Simulation summary

According to PBEsol, Ga$_{7}$P$_{4}$As$_{3}$ (R3) has a lattice constant a of 10.35 Å and a lattice constant c of 9.579 Å.